{"compound": "free-standing (1̄11) slab of monoclinic (P21/c) HfO₂ with 6 cation layers", "system": "Lu-doped in the first subsurface cation layer, 2 Lu on Hf sites and 1 oxygen vacancy per 44 Å², unpassivated", "method": "LDA on r2SCAN+rVV10 geometries", "remark": "the same calculation in r2SCAN+rVV10 missed its lab check", "segregation energy from the film's middle (negative if favorable) [eV per Lu]": -0.265}